optB88-vdW predicts that a substitutional bismuth impurity at the arsenic site (7-fold site) in zirconium diarsenide (space group No. 62) (site fraction 1/16) (remark: doubtful: it includes the strain energy of another functional's geometry) has an energy of substitution of 1.45 eV.